Formula & Symmetry & System & Method & Remark & Result \\
\hline
hydroxylated monoclinic HfO₂(1̄11) with terminal and bridging OH densities of 2.3 and 2.3 nm⁻² respectively & - & band of the symmetric C-O stretch of O bonded to C and Hf (mixed with the C-C stretch of C bonded to C and two O; one mode per cell) at the reacting site after the step OH* + CF3COOH → O2CCF3* + H2O, 1.3 nm² surface cell & rev-vdW-DF2 & not checked against measurements; the product may have lower forms & per-cell infrared absorption intensity for light polarized normal to the surface 39 km/mol \\
gaseous MoCl4(NH2) & - & name: amidotetrachloromolybdenum & binary-encounter-Bethe (BEB) theory on G0W0 levels//ωB97X-D3(BJ) & not checked against measurements & Maxwellian electron-impact ionization rate coefficient at Te = 2 eV 4.8e-16 m³/s; Maxwellian electron-impact ionization rate coefficient at Te = 3 eV 4.3e-15 m³/s; Maxwellian electron-impact ionization rate coefficient at Te = 5 eV 3e-14 m³/s; Maxwellian electron-impact ionization rate coefficient at Te = 10 eV 1.6e-13 m³/s \\
amorphous InGaZnO₄ (a-InGaZnO₄) & - & Ga atom (neighbours O at 1.81, 1.88, 1.90 and 2.16 Å; nearest metal Zn at 2.98 Å; 2.13 Å from the defect) at an O vacancy with one H 3.5 Å away (charge 0; as H on metal; the missing O was bonded to 1 In, 1 Ga and 2 Zn; the metals nearest to the vacant site are Zn at 1.6 Å, Ga at 2.1 Å, Zn at 2.2 Å, Zn at 2.2 Å and Zn at 3.6 Å) & LAK on r2SCAN geometries & not checked against measurements; a learned potential made the glass; the isotropic part lacks core polarization; this form is never the stable one in HSE06 & A_iso(⁶⁹Ga) 178 MHz; principal value of A(⁶⁹Ga) with the smallest magnitude 141 MHz; ⁶⁹Ga hyperfine principal value (intermediate in magnitude) 144 MHz; largest-magnitude principal value of the ⁶⁹Ga hyperfine tensor 249 MHz \\
a-In–Ga–Zn–O with cation ratio In:Ga:Zn = 3:1:1 & - & O atom (bonded to 1 In and 2 Zn; 3.44 Å from the defect) at interstitial H (charge -1; as a hydroxyl; nearest metals Ga at 2.6 Å, Ga at 2.7 Å, In at 2.7 Å, In at 2.8 Å and In at 3.2 Å) & r²SCAN & not checked against measurements; a learned potential made the glass; metals trap two of the electrons, and in HSE06 such forms are almost never as stable as charge +1; without the cell's charged background, about 0.2 eV higher per unit of positive charge; with the core hole its sign may differ & O 1s binding energy shift without final-state effects, relative to the O average in the defect-free film -0.57 eV; initial-state ΔBE(O 1s) vs. the same atom without the defect 0.04 eV \\
Dy₂O₃ & Ia3̄, #206 & Br_O & r²SCAN & this charge state isn't settled & nearest-neighbour distance dNN of Br (neighbour: Dy), charge 0 2.58 Å; Br dopant offset from the lattice site at q = 0 0.46 Å \\
sapphire (Al₂O₃) & - & Coᵢ, charge +2, spin 3/2, about Ci symmetry, nucleus: Al with 6 O at 1.83 to 2.03 Å, 3.69 Å from the atom with the most spin, mean of 2 alike & DD-PBE0 on HSE06 geometries & - & e²qQ/h of ²⁷Al 2.72 MHz; spin density integrated over the atom's Voronoi cell 0.003 electrons \\
bare Ag(111) & - & ordered monolayer of the sulfonic acid C18H38O3S (R-SO3H → RSO3* + ½ H2, R = octadecyl), 3.97 molecules per nm², 2 per cell & r2SCAN+rVV10 on rev-vdW-DF2 geometries & not checked against measurements & SAM formation energy per molecule vs the unfunctionalized surface and gas-phase precursor (negative if exothermic) -2.52 eV; work function of the bare surface 4.55 eV \\
Ag at the coincidence interface of Cu(111) with two sheets of 2H-MoS2 & - & lowest-energy site, one solute atom per 1.04 nm², 19:12 surface unit cell match, twist angle 6.6°, MoS₂ strain -0.2% and -0.2% & r2SCAN+rVV10 & an idealized interface, with no sites tried inside the MoS2 & shortest Ag–Cu interatomic distance involving the solute 2.55 Å; shortest Ag–S interatomic distance involving the solute 2.76 Å; Bader charge of the Ag solute -0.05 e; Hirshfeld magnetic moment of the Ag solute 0.00 μ_B; Voronoi volume of the Ag solute 13.6 Å³ \\